Computed values

H_i defect in amorphous Sn-Zn oxide, cation ratio Sn:Zn = 2:1, avg. over sites by DFT (r2SCAN) (remark: a learned potential made the glass; not checked against measurements; some of its traps are shallow in r2SCAN, and may ionise in a larger cell) → total energy of the O–H configuration with two electrons trapped nearby minus that of the hydride, both at charge -1 -0.97 eV